First-principles data

compound & space group & theory & result \\
\hline
delafossite AgCrO$_2$ & No. 166 & r²SCAN+U shifted to the HSE06 gap & refractive index perpendicular to the c axis at 589 nm 2.57; index of refraction for c-polarized light (589 nm) 2.48 \\
sodium indium bromide (NaIn$_5$Br$_6$) & No. 12 & r²SCAN+rVV10 shifted to the HSE06 gap & refractive index at 589 nm in a direction 34° from the a axis 2.77; index of refraction at 589 nm for light polarized 22° from the c-axis 2.83; n$_b$(589 nm) 3.48 \\
RbTaOBr$_2$Cl$_2$ & No. 5 & r²SCAN+rVV10 shifted to the HSE06 gap & n$_b$(589 nm) 1.97; index of refraction at 589 nm for light polarized 39° from the c-axis 2.00; refractive index at 589 nm in a direction 24° from the a axis 2.17 \\
potassium magnesium aluminum antimonide (KMgAlSb$_2$) & No. 12 & r²SCAN+rVV10 shifted to the HSE06 gap & index of refraction at 589 nm for light polarized 53° from the c-axis 3.39; n$_b$(589 nm) 3.55; refractive index at 589 nm in a direction 20° from the a axis 3.75 \\
Ca(AsF6)F & P-1 & r²SCAN shifted to the HSE06 gap & refractive index at 589 nm in a direction 33° from the b axis 1.44; refractive index at 589 nm in a direction 29° from the a axis 1.46; index of refraction at 589 nm for light polarized 50° from the c-axis 1.46 \\
rubidium mercury bromide (RbHg$_5$Br$_{11}$) & No. 12 & r²SCAN+rVV10 shifted to the HSE06 gap & refractive index at 589 nm in a direction 4° from the a axis 1.98; n$_b$(589 nm) 2.00; 589 nm index of refraction with vibration direction nearly normal to (001) 2.36 \\
Pb2US4Br & C2/m & r²SCAN+rVV10 shifted to the HSE06 gap & index of refraction at 589 nm for light polarized 26° from the c-axis 2.79; n$_b$(589 nm) 3.19; refractive index at 589 nm in a direction 53° from the a axis 3.39 \\
CsPuTaO6 & Imma & r²SCAN shifted to the HSE06 gap & real part of the refractive index for E ∥ a at 589 nm 2.24; n$_b$(589 nm) 2.27; index of refraction for c-polarized light (589 nm) 2.21 \\
cesium lanthanum yttrium selenide (Cs$_2$LaYSe$_4$) & No. 164 & r²SCAN+rVV10 shifted to the HSE06 gap & refractive index perpendicular to the c axis at 589 nm 2.42; index of refraction for c-polarized light (589 nm) 2.33 \\
barium yttrium antimonide (Ba$_3$YSb$_3$) & No. 15 & r²SCAN+rVV10 shifted to the HSE06 gap & refractive index at 589 nm in a direction 8° from the a axis 3.67; n$_b$(589 nm) 3.89; 589 nm index of refraction with vibration direction nearly normal to (001) 3.83 \\
BiScO3 & P21/c & r²SCAN shifted to the HSE06 gap & index of refraction at 589 nm for light polarized 5° from the c-axis 2.29; n$_b$(589 nm) 2.32; refractive index at 589 nm for light polarized almost perpendicular to the bc plane 2.36 \\
silver tungsten oxide (Ag$_2$WO$_4$) & No. 58 & r²SCAN shifted to the HSE06 gap & real part of the refractive index for E ∥ a at 589 nm 2.49; n$_b$(589 nm) 2.32; index of refraction for c-polarized light (589 nm) 2.33 \\
SbAsF$_8$ & No. 11 & r²SCAN+rVV10 shifted to the HSE06 gap & refractive index at 589 nm for light polarized almost perpendicular to the bc plane 1.50; n$_b$(589 nm) 1.54; index of refraction at 589 nm for light polarized 3° from the c-axis 1.57 \\
sodium manganese neptunium selenide (Na$_2$MnNpSe$_4$) & No. 10 & r²SCAN shifted to the HSE06 gap & index of refraction at 589 nm for light polarized 42° from the c-axis 2.47; refractive index at 589 nm in a direction 23° from the a axis 2.78; n$_b$(589 nm) 2.75 \\
RbNTeO3F4 & P-1 & r²SCAN shifted to the HSE06 gap & refractive index at 589 nm in a direction 43° from the b axis 1.58; index of refraction at 589 nm for light polarized 10° from the c-axis 1.60; refractive index at 589 nm in a direction 11° from the a axis 1.70 \\
TlInAt$_2$ & No. 166 & r²SCAN+rVV10 shifted to the HSE06 gap & refractive index perpendicular to the c axis at 589 nm 3.38; index of refraction for c-polarized light (589 nm) 3.37 \\
CuRuBr6 & C2/m & r²SCAN+rVV10 shifted to the HSE06 gap & index of refraction at 589 nm for light polarized 4° from the c-axis 2.16; n$_b$(589 nm) 2.41; refractive index at 589 nm for light polarized almost perpendicular to the bc plane 2.61 \\
Tl2MgUSe4 & P2/m & r²SCAN+rVV10 shifted to the HSE06 gap & refractive index at 589 nm in a direction 52° from the a axis 2.92; n$_b$(589 nm) 3.09; index of refraction at 589 nm for light polarized 35° from the c-axis 3.09 \\
KSrVCl6 & P-31c & r²SCAN+U+rVV10 shifted to the HSE06 gap & refractive index perpendicular to the c axis at 589 nm 1.72; index of refraction for c-polarized light (589 nm) 1.70 \\
BiMnS$_2$Br & No. 12 & r²SCAN shifted to the HSE06 gap & index of refraction at 589 nm for light polarized 29° from the c-axis 2.80; refractive index at 589 nm in a direction 32° from the a axis 3.09; refractive index at 589 nm in a direction 7° from the b axis 3.13 \\
MgFe$_2$(PO$_4$)$_2$ & No. 15 & r²SCAN+U shifted to the HSE06 gap & n$_b$(589 nm) 1.72; refractive index along a* (λ = 589 nm) 1.72; index of refraction for c-polarized light (589 nm) 1.75 \\
Al2Se3 & P3m1 & r²SCAN+rVV10 shifted to the HSE06 gap & refractive index perpendicular to the c axis at 589 nm 2.64; index of refraction for c-polarized light (589 nm) 2.74 \\
Th(AsO$_4$)Cl & No. 12 & r²SCAN shifted to the HSE06 gap & n$_b$(589 nm) 1.78; index of refraction for c-polarized light (589 nm) 1.86; refractive index along a* (λ = 589 nm) 1.89 \\
rubidium uranium oxide (RbU$_2$O$_6$) & No. 74 & r²SCAN+U shifted to the HSE06 gap & real part of the refractive index for E ∥ a at 589 nm 2.00; n$_b$(589 nm) 1.99; index of refraction for c-polarized light (589 nm) 2.00 \\
Ra3PbSe4 & Cmmm & r²SCAN+rVV10 shifted to the HSE06 gap & real part of the refractive index for E ∥ a at 589 nm 2.65; n$_b$(589 nm) 2.67; index of refraction for c-polarized light (589 nm) 2.72 \\
Fr2ZrTe3O12 & R-3m & r²SCAN shifted to the HSE06 gap & refractive index perpendicular to the c axis at 589 nm 1.92; index of refraction for c-polarized light (589 nm) 1.97 \\
Er2B2O5Cl2 & Pbam & r²SCAN shifted to the HSE06 gap & real part of the refractive index for E ∥ a at 589 nm 1.66; n$_b$(589 nm) 1.65; index of refraction for c-polarized light (589 nm) 1.69 \\
TmP$_5$O$_{14}$ & No. 15 & r²SCAN shifted to the HSE06 gap & refractive index along a* (λ = 589 nm) 1.59; n$_b$(589 nm) 1.61; index of refraction for c-polarized light (589 nm) 1.62 \\
KMnAs$_2$O$_7$ & No. 2 & r²SCAN+U shifted to the HSE06 gap & index of refraction at 589 nm for light polarized 23° from the c-axis 1.73; refractive index at 589 nm in a direction 39° from the a axis 1.82; refractive index at 589 nm in a direction 27° from the b axis 1.85 \\
thallium indium gallium telluride (Tl$_2$InGaTe$_4$) & No. 121 & r²SCAN+rVV10 shifted to the HSE06 gap & refractive index perpendicular to the c axis at 589 nm 4.06; index of refraction for c-polarized light (589 nm) 4.45 \\
cerium hafnium oxide (CeHf$_7$O$_{16}$) & No. 1 & r²SCAN shifted to the HSE06 gap & index of refraction at 589 nm for light polarized 59° from the c-axis 2.14; refractive index at 589 nm in a direction 32° from the a axis 2.15; refractive index at 589 nm in a direction 28° from the b axis 2.19 \\
Li$_2$TiOS$_2$ & No. 14 & r²SCAN shifted to the HSE06 gap & index of refraction for c-polarized light (589 nm) 2.18; n$_b$(589 nm) 2.33; refractive index along a* (λ = 589 nm) 2.56 \\